DFT results

rev-vdW-DF2 predicts that MoO2(NH2)Cl* → MoO2(HCl)(NH)* on the Mo/N-terminated β-Mo2N(001) surface (remark: this method missed its lab check; the program warned about an electronic state; probably too high; no saddle, and the path may rise further; the top lies below the separated reactants or products) has a forward barrier on the proposed reaction coordinate, measured from the adsorbed reactant of 2.68 eV.
ωB97M-V//ωB97X-D3(BJ) predicts that the gas-phase WOF4 + Si2H6 ligand-exchange product complex before dissociation into WH(O)F3 and SiH3SiH2F (singlet spin state) (remark: not checked against measurements) has a H_rel (298 K, separated reactants as zero) of -25.5 kJ mol⁻¹.
transition-state theory on HSE06-D3(BJ)//r2SCAN+rVV10 predicts that bis(ethylbenzene)molybdenum adsorbed on AlN(0001) with 3/4 ML NH2 and 1/4 ML NH3 on the top-layer Al atoms (1.00 nm² periodic slab model) (remark: not checked against measurements; a structure isn't fully relaxed; the polar slab has an unscreened field) has an Arrhenius desorption activation energy of the intact molecule at 250 °C of 0.86 eV, a log10 of the molecular desorption rate constant in s⁻¹ at 150 °C of 7.6, a log10 of the molecular desorption rate constant in s⁻¹ at 250 °C of 9.6, a log10 of the molecular desorption rate constant in s⁻¹ at 350 °C of 10.9 and a log10 of the molecular desorption rate constant in s⁻¹ at 450 °C of 11.8.
r2SCAN+rVV10 gives an inhibitor layer of pyrrole (bound by pyrrole → C4H4N* + ½ H2) on clean W(110) (supercell area 1.48 nm², surface density 0.7 molecules per nm²) a fraction of surface area covered by the molecules' vdW spheres of 0.19, a diameter of the largest gap in the layer of 8.9 Å and an average layer height above the surface, taken at the molecules' uppermost atoms of 2.9 Å.
r2SCAN predicts that a Zn atom (bonded to 4 O; 2.49 Å from the defect) at an O vacancy holding two H (charge +2; as one H on metal and a hydroxyl; the missing O was bonded to 4 Zn; nearest metals Zn at 2.1 Å, Zn at 2.2 Å, Zn at 2.3 Å, Zn at 2.8 Å and Zn at 3.7 Å) in amorphous gallium zinc oxide with an atomic Ga:Zn ratio of 1:5 (remark: not checked against measurements; a learned potential made the glass; without the cell's charged background, about 0.2 eV higher per unit of positive charge; with the core hole its sign may differ) has a Zn 1s binding energy shift without final-state effects, relative to the Zn average in the defect-free film of 0.02 eV and a ΔEB(Zn 1s, initial state) with respect to the same site in the defect-free cell of 0.30 eV.
transition-state theory on rev-vdW-DF2//r2SCAN+rVV10 gives the reaction O-[C3H9Si]* + RuCpEt(CO)2 → O-Ru(C5H5)(CO)2* + [C3H9Si]Et (RuCpEt(CO)2 = dicarbonyl(cyclopentadienyl)(ethyl)ruthenium) at a full inhibitor layer of (dimethylamino)trimethylsilane (bound by SiMe3(NMe2) + H* → SiC3H9* + C2H7N; 0.7 per nm²) on methylated amorphous SiO2 as a model for SiOCH, with 2.8 Si–CH3 nm⁻² and 1.4 OH nm⁻² (surface cell area 1.45 nm², p = 10 Pa) (remark: not checked against measurements; a higher saddle may lie on the way; a spectator ligand has slipped on or left its metal; one patch of a glass that a learned potential made; the slab may have a lower form; with estimated vibrations) a log10 of the site-normalised net rate (s⁻¹) at 150 °C, parallel reactions not considered of -38.5, a log10 of the site-normalised net rate (s⁻¹) at 250 °C, parallel reactions not considered of -31.4 and a log10 of the site-normalised net rate (s⁻¹) at 350 °C, parallel reactions not considered of -26.6.
RPBE on PBEsol geometries gives interstitial F at the prismatic ⟨a⟩ edge dislocation in Ti (P63/mmc) (Burgers vector 1/3⟨11-20⟩, line along [0001], glide plane (1-100), one defect per 9.2 Å of line) (remark: the same calculation in r2SCAN missed its lab check in other metals) a binding energy to the dislocation (positive = attractive) of 0.29 eV.
r2SCAN+rVV10 gives Pbcn HfO2 with 6.25% W on the cation sublattice and 3.12% of the cation sites left vacant for charge compensation (zero pressure, one Hf29W2O64 SQS) (remark: not checked against measurements) a minimum pseudocubic lattice parameter of 4.942 Å, an intermediate axis length of the pseudocubic unit cell of 5.141 Å and a maximum pseudocubic lattice parameter of 5.599 Å.
scalar-relativistic LDA gives a pair of neutral Be and Pb atoms in vacuum (ΔE = E_pair − ΣE_atom, lowest electronic state identified) (remark: not checked against measurements) an energy relative to the separated atoms at R = 0.45 Å of 753.9 eV, an energy relative to the separated atoms at R = 0.5 Å of 561.6 eV, an energy relative to the separated atoms at R = 0.6 Å of 331.3 eV and an energy relative to the separated atoms at R = 0.7 Å of 200.5 eV.
r2SCAN+rVV10 gives the etch step HBr(g) → Br (on 3 In) + H (on 1 O) (HBr splitting its H-Br bond, starting over In and O) on fluorinated bixbyite In2O3(111), with 3.4 bridging F per nm² (1.78 nm² cell) a change in zero-point energy from the separated reactants to the product of 0.16 eV.
PBEsol ΔSCF on r2SCAN geometries predicts that an O atom (bonded to 2 Ti at 1.85 to 2.08 Å and 1 Hf at 2.06 Å; 2.4 Å from the defect's centre; 1.5 Å outside the electrode's outer plane) at interstitial F (2.5 Å into the amorphous HfO2 from the electrode's outer plane) in a stack of amorphous HfO2 capacitor with TiN(001) electrodes and 5.2 excess O atoms per nm² (remark: atoms' shifts narrowly missed their lab check; one small model of the interface; the stack has a lower, rebuilt form; includes a wider rearrangement of the stack; atoms move off their sites) has an O 1s binding energy shift with respect to the same atom without the defect of -0.64 eV, a ΔEB^initial(O 1s) vs. the same atom without the defect of -0.40 eV and an O 1s ΔBE, final-state part (with defect minus without, same atom) of -0.24 eV.
ωB97X-D3(BJ) predicts that the gas-phase oxidative addition MoCp(CO)(NO) + CH3CH2I → Mo(C2H5)CpI(CO)(NO) has a Mo Hirshfeld charge (product) of 0.44 e.